Calculated properties

r2SCAN+rVV10 predicts that the band of the bend of SiH bonded to three Si (4 modes per cell) at the reacting site before the step Cl* + H* → HCl(g) (at two bonded surface atoms (Si-Cl and Ge-H)) on otherwise H-covered Si(110) (1.3 nm² cell) (remark: not checked against measurements; this method's intensities are noisy on Si and Ge, and weak ones by twofold or more) has an infrared intensity per cell for polarization perpendicular to the surface of 2.2 km/mol. r2SCAN+rVV10 predicts that the band of the antisymmetric C-H stretch of CH3 bonded to N (the 4th highest in wavenumber of 4 such; 4 modes per cell) at the reacting site after the step Hf(NEtMe)4 → Hf(NEtMe)3* + NEtMe* on bare α-quartz SiO2(0001), closed by siloxane bridges (supercell cross-section 1.4 nm²) (remark: not checked against measurements; the product may have lower forms) has an infrared intensity per cell for polarization perpendicular to the surface of 54 km/mol. PBEsol gives the band of the rock of CH3 bonded to C (mixed with the rock of CH2 bonded to C and N; the 3rd highest in wavenumber of 3 such; 2 modes per cell) at the reacting site after the step N-H* + Hf(NEtMe)4 → N-Hf(NEtMe)3* + HNEtMe on β-Si3N4(0001) with 6.0 NH2 and 6.0 NH per nm² (1.5 nm² cell) (remark: not checked against measurements; the product may have lower forms) an infrared intensity per cell for polarization perpendicular to the surface of 1.7 km/mol.